According to SevenNet-0 (machine-learned potential), trigonal barium zirconium titanium selenide (Ba2ZrTiSe6) (No. 164) (at a pressure of 3 GPa) has a mean atomic volume of 25.8 Å3/atom.

At the GGA-PBE level, trigonal scandium gallium aluminum nitride (Sc2GaAlN4) (No. 156) shows a CBM effective mass of 0.30 m_0.

At the r²SCAN+rVV10 level, monoclinic Ga3In3Se5Te (No. 8) shows a mean atomic volume of 28.0 Å3/atom.

According to MACE-MPA-0 (machine-learned potential), trigonal AsCaMn2P (No. 156) (at a pressure of 2 GPa) has a mean atomic volume of 17.5 Å3/atom.

According to DFT-LDA, tetragonal ordered ZnS0.8Te0.2 (No. 119) ((001) biaxial strain, ε∥ = -4.5%, ε⊥ = 0) has an average nearest-neighbor distance ⟨dNN⟩ of 2.266 angstrom, a shortest Zn–neighbor distance in the first coordination shell of 2.242 angstrom and a longest Zn–X distance (X = first-shell neighbor) of 2.475 angstrom.

At the GGA-PBEsol level, cubic calcium zirconium titanium oxide (Ca2ZrTiO6) (No. 225) shows a crystallographic density Dx of 4.189 g cm⁻³, an average nearest-neighbor distance ⟨dNN⟩ of 2.116 angstrom, an a-axis lattice constant of 7.936 angstrom and a minimum pair distance r_min around Ti sites of 1.929 angstrom.

According to GGA-PBEsol, galena (lead sulphide) (No. 225) (+1.2% [001] uniaxial strain) has a lowest optical-branch frequency at the BZ center (negative for an imaginary mode) of 50.86 cm⁻¹.

At the MACE-MPA-0 (machine-learned potential) level, Nb3Si4C5Ge2 (Cm) (remark: without LO-TO splitting) shows an ω_max(Γ) of 687 cm⁻¹.

At the PET-OMat-S+D3(BJ) (machine-learned potential) level, rhombohedral aluminum molybdenum oxide (Al6MoO12) (No. 148) shows a mean atomic volume of 9.1 Å3/atom.

According to GGA-PBE, rhombohedral C4Ge3PbSi6 (No. 160) has a mean atomic volume of 15.2 Å3/atom.

According to r²SCAN, monoclinic sodium vanadium sulfide (NaVS2) (No. 12) (biaxial ε∥ = +1.5%, (001) plane) (remark: doubtful: the cells may be in different spin or electronic states, so their differences needn't come from the stated change) has a maximum local spin moment of 1.764 Bohr magnetons.

According to GGA-PBE, hexagonal Re3Co3Pt2 intermetallic (No. 187) has a calculated Eg of 0.00 eV.